compound  space group  case  functional  result
Cu5Ni  -  (010)-oriented film, about 11 Å thick, with silver in place of the outermost copper  GGA-PBEsol  average nearest-neighbor distance 2.519 angstrom; thickness between the outermost atoms 10.55 angstrom; separation between a replacement atom and the closest atom in the rest of the thin film 2.572 angstrom
α-GeSe  Pnma  sheet, 1 layer  rev-vdW-DF2  average nearest-neighbor distance 2.539 angstrom; thickness between the outermost atoms 2.604 angstrom; lattice constant a 3.958 angstrom; unit-cell edge length b 4.229 angstrom
hexagonal graphite (carbon)  -  nanosheet, layer count 1  r²SCAN+rVV10  average nearest-neighbor distance 1.419 angstrom; thickness between the outermost atoms 0.000 angstrom; lattice constant a 2.457 angstrom
PtGe4  P4/nbm  (100) surface, 12.0 Å film  GGA-PBEsol  average nearest-neighbor distance 2.532 angstrom; z_max − z_min of the slab's atomic positions 11.00 angstrom; minimum interatomic distance 2.482 angstrom
AgI  Fm-3m  (110) surface, 10.6 Å film  GGA-PBEsol  average nearest-neighbor distance 2.901 angstrom; z_max − z_min of the slab's atomic positions 8.552 angstrom; minimum interatomic distance 2.826 angstrom
AlCu(110)  P4/mmm  8.2 Å slab  GGA-PBE  average nearest-neighbor distance 2.594 angstrom; z_max − z_min of the slab's atomic positions 6.175 angstrom; minimum interatomic distance 2.559 angstrom
AlCdCuMn(110)  P4mm  6.0 Å slab  GGA-PBEsol  average nearest-neighbor distance 2.564 angstrom; z_max − z_min of the slab's atomic positions 4.340 angstrom; minimum interatomic distance 2.453 angstrom
aluminum nitride(001)  Fm-3m  6.1 Å slab  r2SCAN meta-GGA  average nearest-neighbor distance 2.002 angstrom; z_max − z_min of the slab's atomic positions 4.114 angstrom; minimum interatomic distance 1.987 angstrom